Simulation summary

The reaction O-H* + RuCpEt(CO)2 → O-Ru(C5H5)(CO)2* + C2H6 (first ligand exchange) on hydroxylated (101) surface of α-cristobalite SiO2, 4.9 OH nm⁻², all single silanols (surface cell area 1.63 nm²) was studied in r²SCAN+rVV10 (remark: this method missed its lab check on barriers), where its transition-state energy relative to the adsorbed state equals 1.31 eV, its ETS relative to separated reactants equals 0.58 eV, its reverse activation barrier measured from the adsorbed final state equals 1.47 eV and its overall reaction barrier, maximum energy rise from any state to a subsequent state, including product desorption equals 1.31 eV.